r2SCAN+U predicts that WFe$_3$O$_6$ in Pa-3, no. 205 has a magnetic moment of 0.00 μ_B/atom.
r2SCAN+rVV10 predicts that VCdCaO$_3$Te in P2$_1$, no. 4 (remark: the magnetic order is undecided) has a magnetic moment of 0.07 μ_B/atom.
r2SCAN predicts that Au$_2$V$_5$Ge in I4/mcm, no. 140 has a magnetic moment of 0.00 μ_B/atom.
r2SCAN predicts that FeRuAl2 in P4/mmm has a magnetic moment of 0.00 μ_B/atom.